Pd8Al2Sb in C2/m; r2SCAN; shear modulus G: 37.7 GPa; modulus of elasticity: 104 GPa; Poisson ratio (ν): 0.38; density: 10.1 g/cc; B: 138 GPa; A^U: 1.0
Cs2HgCd2Se4 in #12; r2SCAN+rVV10; per-atom electron population of the occupied Cs(5p) states: 6.0; occupied Cs 5p band center relative to the valence band maximum: -8.58 eV; per-atom electron population of the occupied Hg(5d) states: 10; occupied Hg 5d band center relative to the valence band maximum: -6.56 eV; per-atom electron population of the occupied Cd(4d) states: 10; occupied Cd 4d band center relative to the valence band maximum: -8.23 eV